orthorhombic Ca₃TaN₃ (Cmcm, No. 63), neutral calcium vacancy (V_Ca) (4-fold site), calculated in a cell of 28 atoms by PBEsol => calculated max. energy gap near EF 0.410 eV, calculated E_LUMO − E_HOMO 0.410 eV